a 2-atom Al cluster on α-cristobalite SiO2(101) with 2.4 OSiMe3 and 2.4 OH per nm², lowest form found, unreacted with the surface
functional: r2SCAN+rVV10
remark: this method missed its lab check; may include a change of the surface itself; an atom lies within the surface
E/atom above the bulk metal: 2.59 eV
per-atom atomisation energy of the adsorbed cluster into gas-phase atoms, leaving the clean slab: 1.14 eV

otherwise clean Si(001)-2×1 with in-plane strain ε∥ = −1.5%, reaction SiH2Cl* → SiHCl* + H* (decomposition of an adsorbed fragment; the group's H moves to a surface Si atom that is three or more bonds from its site, and its Si atom bonds to a surface Si atom that is two bonds from its site) at the two atoms of one dimer (Si-SiH2Cl and Si-Cl), lateral cell area of 2.29 nm²
functional: transition-state theory on RPBE//r2SCAN+rVV10
remark: r2SCAN+rVV10 missed its lab check on barriers; a bare dimer is flat rather than buckled in some state; a spin crossing wasn't calculated; the reference surface relaxed to a lower form
log10(k/s⁻¹) at 400 °C: 4.9
log10(k/s⁻¹) at 600 °C: 6.7
log10(k/s⁻¹) at 800 °C: 7.8
log10(k/s⁻¹) at 1000 °C: 8.6

monoclinic HfO₂, Ta incorporated on the Hf sublattice complexed with the H interstitial, M_tot = 1 μ_B at q = -1, M_tot = 2 μ_B at q = -2, metastable state at q = -1
functional: DD-r2SCAN
remark: the pair isn't bound at some charges; such values missed their lab check
relaxation energy in charge state -1, from the equilibrium geometry of charge state -2: 0.94 eV
Huang–Rhys factor in charge state -1, starting from the geometry of charge state -2: 19
effective vibrational energy ħΩ of the charge -1 state along the -1/-2 configuration coordinate: 42 meV
relaxation energy in charge state -2, from the equilibrium geometry of charge state -1: 0.86 eV
Huang–Rhys factor in charge state -2, starting from the geometry of charge state -1: 18
effective vibrational energy ħΩ of the charge -2 state along the -1/-2 configuration coordinate: 39 meV

N on O's site near the interface of amorphous HfO2 on amorphous InGaZn4O7, 2.9 Å into the amorphous InGaZn4O7 from interface 2, at a site bonded to 1 Ga + 3 Zn
functional: HISS
remark: one site in one model; includes a wider rearrangement of the stack; not converged with the cell's size; its depth differs with its charge; the same calculation in HSE06 missed its lab check
Hubbard U of the defect level, U_eff, with q = +4 as the middle charge state: 1.21 eV
Hubbard U of the defect level, U_eff, with q = +3 as the middle charge state: 0.58 eV
Hubbard U of the defect level, U_eff, with q = +2 as the middle charge state: -0.41 eV
Hubbard U of the defect level, U_eff, with q = +1 as the middle charge state: -0.03 eV
Hubbard U of the defect level, U_eff, with q = 0 as the middle charge state: -0.39 eV

reaction AlH(Cp)* → AlH* + (Cp)* on Al/Cu-terminated θ-CuAl2(101)
functional: optB88-vdW//rev-vdW-DF2
remark: the same calculation in rev-vdW-DF2 missed its lab check; DFT didn't follow the whole path
energy barrier for the surface reaction from the adsorbed initial state: 0.72 eV

Ni₂Si (space group Pnma), diffusion of interstitial Cd, lattice parameters b < a < c
functional: r2SCAN
Q_Bader(Cd), lowest-energy state: 0.38 e
magnetic moment of the cadmium atom in the minimum-energy configuration: 0 μB
relaxation volume in the lowest-energy state: 28.1 Å^3
closest Cd-Si contact in the lowest-energy structure: 2.57 angstrom
closest Cd-Ni contact in the lowest-energy structure: 2.64 angstrom

a bilayer of HfSSe (Se-Hf-S from the bottom) on ZrS2 midway between AbC AcB and AbC BaC stacking, sites lettered from the bottom, anions in capitals, strained to a common lattice
functional: optB86b-vdW
remark: not checked against measurements
electrostatic potential offset between vacuum plateaus (top minus bottom): 46.1 mV

bixbyite Y₂O₃, Ti interstitial, in the lowest-energy configuration along its migration path
functional: HSE06
remark: depends on the cell's size; not checked against measurements
minimum principal component of the elastic dipole tensor, charge state +4, Fermi level at the valence band maximum (positive for expansion): 20.3 eV
middle of the three eigenvalues of the elastic dipole P, charge state q = +4, Fermi level pinned at the VBM, P > 0 for expansion: 20.3 eV
elastic dipole tensor, max. principal value (q = +4, EF at VBM, > 0 for expansion): 22.2 eV

Ru(0001)-(2×2)-O surface (0.25 ML, hcp sites), reaction TiCl4 → TiCl3* + Cl* (dissociative adsorption), lateral cell area of 1.01 nm²
functional: r2SCAN+rVV10
remark: this method missed its lab check on barriers; the product has a lower form; the saddle may be that of another motion
reverse barrier: 0.14 eV

S on O's site near the interface of amorphous HfO2 on monolayer WS2, 0.7 Å into the amorphous HfO2 from interface 1, at a site bonded to 2 Hf
functional: HSE06+D3(BJ)
remark: one site in one model
net spin magnetic moment in charge state +1: 1 μB
minimum bond length at the S atom (S–S bond), charge state +1: 2.513 angstrom
IAO atomic charge of S for the defect in charge state +1: -0.36 e
largest atomic Hirshfeld spin population, on S, charge state +1: 0.46 μB

amorphous In-Ga oxide (In:Ga = 1:2), In atom (neighbours O at 2.12, 2.12, 2.15, 2.20, 2.23 and 2.38 Å; nearest metal Ga at 3.07 Å; 2.59 Å from the defect) at interstitial H (charge +1; as a hydroxyl; nearest metals Ga at 2.4 Å, Ga at 2.5 Å, In at 2.6 Å, Ga at 2.9 Å and In at 3.3 Å)
functional: LAK ΔSCF on r2SCAN geometries
remark: not checked against measurements; a learned potential made the glass; includes a lasting rearrangement of the glass; without the cell's charged background, about 0.2 eV higher per unit of positive charge
In 3d binding energy relative to the average for indium in the defect-free film: -0.22 eV

bare (110)-oriented RuAl surface, ordered monolayer of the thiol C11H24S (R-SH → RS* + ½ H2, R = undecyl), 3.19 × 10¹⁴ molecules/cm², 2 per cell
functional: BEEF-vdW on rev-vdW-DF2 geometries
remark: not checked against measurements; r2SCAN+rVV10's magnetism here may be an artefact
average reaction energy per adsorbate (uncoated surface and gas as reference, negative = favourable): -2.49 eV
bare-substrate work function: 4.91 eV

amorphous In-Ga-Zn oxide (In:Ga:Zn = 1:1:2), O atom (bonded to 1 In and 2 Zn; 2.63 Å from the defect) at an O vacancy (charge +2; the missing O was bonded to 1 Ga and 3 Zn; nearest metals Zn at 2.1 Å, Zn at 2.3 Å, Ga at 2.9 Å, Zn at 2.9 Å and Zn at 3.4 Å)
functional: r2SCAN
remark: such values missed their lab check; a learned potential made the glass
¹⁷O C_Q: 3.62 MHz
quadrupole asymmetry parameter η: 0.32

NiSi₂ (space group Fm3̄m), Cu incorporated on the Si sublattice
functional: optB86b-vdW on r2SCAN geometries
remark: not checked against measurements
Cu impurity formation energy, referenced to bulk Cu and bulk Si: -0.37 eV

SrF2(111), ligand transfer F* + AlCl(CH3)2 → CH3* + AlFCl(CH3), which hands CH3 to a top Sr atom (originally bonded to 7 F), 1.29 nm² cell
functional: rev-vdW-DF2//r2SCAN+rVV10
remark: r2SCAN+rVV10 missed its lab check on barriers; a higher saddle may lie on the way
activation energy from the adsorbed state: 2.42 eV
ΔETS (relative to the separated reactants): 0.73 eV
reverse reaction barrier with the products still adsorbed: 1.37 eV
highest overall barrier between any state and a later state, with the desorption step counted: 2.90 eV

pristine Si₀.₅Ge₀.₅(100) with buckled dimers in a p(2×2) arrangement, C atom (bonded to 3 H and C; one of 2 alike) of intact adsorbed ZnEt2, θ = 0.82 nm⁻²
functional: r2SCAN ΔSCF on r2SCAN+rVV10 geometries
remark: its lab check passed, but had no case like this; one random arrangement of the alloy; at best metastable, as a reacted form is lower
C 1s binding energy (referenced to the vacuum level of the adsorbate-free surface, calibrated to one measured line): 288.95 eV